{"formula": "gallium mononitride (GaN)", "sg": "P6₃mc, No. 186", "case": "inversion domain boundary of the type IDB* on (10-10), with 2×10²⁰ free holes per cm³", "xc": "r2SCAN", "normal displacement across the fault (positive for expansion) [Å]": 0.046}